Calculated properties

[GGA-PBEsol] Ge4Te3Se (R3m): formation energy = -0.12 eV/atom
[r²SCAN+rVV10] K4CdAs2 (No. 166): formation energy = -0.53 eV/atom
[HSE] MoNi3 (No. 194) (remark: without LO-TO splitting): highest zone-center phonon = 267 cm-1
[r²SCAN] TaNiB4 (No. 65): formation energy = -0.28 eV/atom
[AM05] Sc2SbS (No. 12): computed band gap = 0.00 eV
[MACE-MPA-0 (machine-learned potential)] ZrMn2O6 (P-31m), at 10 GPa (remark: not the ground state): volume = 10.4 Å³/atom
[GGA-PBEsol] Sc3AgGa2 (P4/mmm): bulk modulus = 88 GPa
[PET-OMat-S (machine-learned potential)] HfNb2 (No. 189): formation energy = 0.24 eV/atom
[DSH] SnGeO4 (No. 119), at 10 GPa: computed band gap = 5.02 eV
[HSE06+D3(BJ)] GaS (No. 194), started as NiAs type (remark: doubtful: it includes the strain energy of another functional's geometry): formation energy = -0.48 eV/atom [experiment: GaS (hexagonal, P63/mmc): formation enthalpy -209.2 kJ/mol (298 K)]
[r²SCAN] SnGe2S6 (C2/c): static dielectric constant = 8.9
[r²SCAN] NbNi2 (No. 191), on the lattice of MoNi2 (remark: doubtful): lowest optical phonon at the zone centre (negative if imaginary) = -48.82 cm⁻¹